DFT results

When a surface Si atom (bonded to 3 Si, and to Si of the adsorbate; level with the adsorbate-free surface's top heavy atom) beside the adsorbed product of the step Si-H* + SiH2I2 → Si-SiH2I* + HI on H–Si(100)(2×1) with one Si–H bond per dimer atom (coverage 0.85 per nm²) is calculated with r2SCAN ΔSCF on r2SCAN+rVV10 geometries (remark: its lab check passed, but had no case like this; the product may have lower forms), the core-level Si 2p3/2 binding energy (from the vacuum level of the adsorbate-free surface, calibrated to one measured line) is 104.01 eV, the core-level Si 2p3/2 binding-energy shift (relative to the substrate's own line) is 0.16 eV, the initial-state part of the Si 2p3/2 shift (relative to the substrate's own line) is 0.04 eV and the final-state (screening) part of the Si 2p3/2 shift (relative to the substrate's own line) is 0.12 eV.